Simulation summary

Sr2TiZrS6 (P4/mmm); MACE-MPA-0 (machine-learned potential) (remark: without LO-TO splitting); highest Γ-point phonon frequency: 400 cm⁻¹
Sr2OS (R-3m); PBE (remark: without LO-TO splitting); highest Γ-point phonon frequency: 313 cm⁻¹